DFT results

Task: estimate the ωB97M-V//ωB97X-D3(BJ) result for gaseous Co(SiH3)(CO)⁺ (doublet, cation of: carbonyl(silyl)cobalt) (remark: spin-contaminated).
Answer: quartet–doublet electronic energy gap (EQ − ED) 0.35 eV

Q: What does r2SCAN-D4//ωB97X-D3(BJ) give for the product complex of the gas-phase reaction Hf(CH3O)3Cp + HOSiH2OSiH2OH → Hf(OSiH2OSiH2OH)(CH3O)2Cp + CH3OH (singlet; second reactant: a molecular model of a pair of neighbouring silanols; surface modeled: silica) (remark: not checked against measurements)?
A: The H − H(separated reactants) at 298 K is -96.8 kJ mol⁻¹.

Task: estimate the r2SCAN+rVV10 result for a free-standing (01-11) film of 6 cation layers cut from hexagonal (P-3m1) La2O3 (indexed on a 3.9 × 3.9 × 6.1 Å cell, 2×1 cell, with 3 × (O replaced by NH) on each face per 55 Å² cell) (remark: not checked against measurements).
Answer: average cation Bader charge in cation layer 1 from the surface (averaged over both surfaces) 2.02 e, average cation Bader charge in cation layer 2 from the surface (averaged over both surfaces) 2.08 e and average cation Bader charge in cation layer 3 from the surface (averaged over both surfaces) 2.08 e

Q: What does r2SCAN+rVV10 give for near-interface oxygen vacancy in a-Al2O3/a-InGa3Zn2O8 (0.3 Å into the amorphous InGa3Zn2O8 from interface 1, total charge 0, reaction: the O vacancy + H2 → 2 H on its cations) (remark: one path at one site in one model; not checked against measurements)?
A: The relative energy of the initial state (zero: separated neutral site and H2 gas molecule) is 0.26 eV and the ETS relative to neutral site + H2(g) is 1.65 eV.

Task: estimate the DFT-r2SCAN result for wurtzite GaN with Li on 12.5% of the cation sites and Ta on 12.5% of the cation sites (stress-free, one quasi-random Ga36Li6Ta6N48 cell, single domain) (remark: not checked against measurements; functionals disagree widely).
Answer: piezoelectric constant e33 -0.43 C m⁻²

Q: What does harmonic transition-state theory on r2SCAN+rVV10//rev-vdW-DF2 give for AlClF2* dissociation to AlF2* + Cl* on the CoAl(110) surface exposing both Al and Co (remark: the same calculation in rev-vdW-DF2 missed its lab check on barriers; the slab's lower magnetic state isn't used)?
A: The log10 of the rate constant of the forward reaction in s⁻¹ at 200 °C is 11.8, the log10 of the rate constant of the forward reaction in s⁻¹ at 300 °C is 12.0, the log10 of the rate constant of the forward reaction in s⁻¹ at 400 °C is 12.1, the log10 of the backward rate constant in site⁻¹ s⁻¹ at 300 °C and unit coverages is 9.8 and the log10 of the reactive sticking coefficient at 300 °C is 0.0.

Q: What does RPBE + dilute-defect thermodynamics give for an aluminum-on-vanadium antisite in Al3V in I4/mmm (Al3Ti-type structure) (remark: not checked against measurements)?
A: The effective defect formation energy in the stoichiometric compound at low temperature is 1.81 eV.

Q: What does rev-vdW-DF2 give for the band of the antisymmetric deformation of CH3 bonded to Si (6 modes per cell) at the reacting site after the step O-H* + SiMe3(NMe2) → O-SiMe3* + HNMe2 on dried non-crystalline SiO2 with strained, surface-exposed Si and an areal density of 1.4 free OH per nm² (1.5 nm² supercell) (remark: not checked against measurements; one small patch, and a learned potential made the glass; the product may have lower forms)?
A: The infrared intensity I⊥ (per cell, field perpendicular to the surface plane) is 5.1 km/mol.

Q: What does PBEsol Born charges give for the cell's unreacted Ge-H bonds (3, held in place) around the step O-H* + MoO2Cl2 → O-MoO2Cl* + HCl on Ge(100)-(2×1):H,OH (one of each per dimer, OH at the same end of every dimer in a row) (1.3 nm² supercell) (remark: not checked against measurements; the product may have lower forms; rough, from few k-points)?
A: The summed IR stretch intensity (after the step, E ⊥ surface) is 39 km/mol.

Q: What does r2SCAN-D4//PBE0-D3(BJ) give for the gas-phase reaction Ru(tBu-amd)2(CO)2 + NH3 → Ru(NH2)(tBu-amd)(CO)2 + HtBu-amd (tBu-amd: N,N'-di-tert-butylacetamidinato) (remark: not checked against measurements)?
A: The heat of reaction at 298 K (ΔH, negative if exothermic) is 109.2 kJ mol⁻¹.

Q: What does r2SCAN-D4//ωB97X-D3(BJ) give for the gas-phase dissociative ionization e⁻ + Fe(chd)(CO)2 → Fe(chd)(CO)⁺ + CO + 2 e⁻ (chd: 1,3-cyclohexadiene) (remark: not checked against measurements; a ground state's spin is unsure)?
A: The thermochemical onset at 0 K is 8.29 eV.

Task: estimate the DFT-r2SCAN result for an O atom (bonded to 2 In and 1 Ga; to 2 In, 1 Ga and 1 Zn without the defect; 3.34 Å from the defect) at interstitial H (charge -1; as H on metal; nearest metals Ga at 1.5 Å, Ga at 2.8 Å, Zn at 3.0 Å, Ga at 3.1 Å and Zn at 3.7 Å) in underdense amorphous InGaZnO4 of density 5.24 g/cm³ (remark: not checked against measurements; a learned potential made the glass; usually not the lowest form at this charge; without the cell's charged background, about 0.2 eV higher per unit of positive charge; with the core hole its sign may differ).
Answer: initial-state O 1s core-level shift (CLS) from the mean O binding energy in the defect-free film -0.17 eV and initial-state O 1s core-level binding energy shift relative to the same atom in the defect-free structure -0.15 eV